Computed values

zirconium triselenide (P2₁/m, no. 11), B atom occupying a Se lattice site (B_Se) (site 3 of 3), 1 of 24 replaced; HSE06+D3(BJ); density of states N(E) averaged over approximately EF ± 0.4 eV 0.083 states/eV per atom
ScZr2Zn3 (P4/mmm), neutral Zn vacancy (next to 4 Sc and 4 Zr), 24-atom cell; HISS; density of states N(E) averaged over approximately EF ± 0.4 eV 0.555 states/eV per atom
Ta₂Se (P4/nmm, no. 129); LAK; density of states N(E) averaged over approximately EF ± 0.4 eV 0.543 states/eV per atom
Al₆Pd₄Ca (P6̄m2, no. 187); M06-SX; density of states N(E) averaged over approximately EF ± 0.4 eV 0.251 states/eV per atom
NiIr₃Si₂ (P4̄m2, no. 115); r2SCAN meta-GGA; density of states N(E) averaged over approximately EF ± 0.4 eV 0.567 states/eV per atom
Ti2NbRu6Al3 (P-3m1), Mn substituting for Nb, 1 in 4; r2SCAN meta-GGA; density of states N(E) averaged over approximately EF ± 0.4 eV 0.687 states/eV per atom; spin polarization ratio near the Fermi energy -0.59 %; highest spin magnetic moment among all atomic sites 3.131 μ_B
W₆Ti (R3̄m, no. 166), Hf atom occupying a Ti lattice site (Hf_Ti), 1 of 4 replaced; DFT (PBEsol); density of states N(E) averaged over approximately EF ± 0.4 eV 0.456 states/eV per atom
Ga₃PdAgRhY₃ (P6̄, no. 174); r2SCAN meta-GGA; density of states N(E) averaged over approximately EF ± 0.4 eV 0.671 states/eV per atom; energy of mixing ΔE_mix (reference states: Y₃RhPd₂Ga₃ and Y₃RhAg₂Ga₃, both in space group P6̄2m) 1.316 meV per atom